Calculated properties

With r2SCAN, we obtain for Hg2 Th1 [P6/mmm] a net magnetic moment μ of 0.0 μB/atom.
With r2SCAN, we obtain for CaYAlO4 [Cmcm] a net magnetic moment μ of 0.0 μB/atom.
With rev-vdW-DF2, we obtain for Ti2PoS3 [P-6m2] (remark: the magnetic order is undecided) a net magnetic moment μ of 0.2 μB/atom.
Calculations on KCl3 [Pnnm] with r2SCAN+rVV10 yield a net magnetic moment μ of 0.0 μB/atom.
Calculations on Ag1 Lu1 Po2 [P3m1] with HSE06 yield a net magnetic moment μ of 0.0 μB/atom.
Calculations on Ca1 Li2 Si1 Te4 [I4̄2m] with r2SCAN yield a net magnetic moment μ of 0.0 μB/atom.
Calculations on TlVO3 [Cm] with r2SCAN+rVV10 yield a net magnetic moment μ of 0.0 μB/atom.
Calculations on SrCa2Bi2 [P-3m1] with PBEsol yield a net magnetic moment μ of 0.0 μB/atom.
Calculations on RbClF2 [P4/mmm] with r2SCAN+rVV10 yield a net magnetic moment μ of 0.0 μB/atom.
With r2SCAN+rVV10, we obtain for Co1 I1 K2 O6 [R3] a net magnetic moment μ of 0.0 μB/atom.
Calculations on H1 Li1 S1 [Ama2] with r2SCAN yield a net magnetic moment μ of 0.0 μB/atom.
Calculations on Be2 O3 Rb2 [C2/c] with r2SCAN+rVV10 yield a net magnetic moment μ of 0.0 μB/atom.
With r2SCAN+D4, we obtain for At1 Lu1 O1 [P2₁/m] a net magnetic moment μ of 0.0 μB/atom.
With r2SCAN+rVV10, we obtain for Al1 Cd2 Cl5 [P1] a net magnetic moment μ of 0.0 μB/atom.
Calculations on Au2 Br3 Cl1 Zn1 [Ima2] with r2SCAN+rVV10 yield a net magnetic moment μ of 0.0 μB/atom.
Calculations on TlBrO3 [R3m] with r2SCAN yield a net magnetic moment μ of 0.0 μB/atom.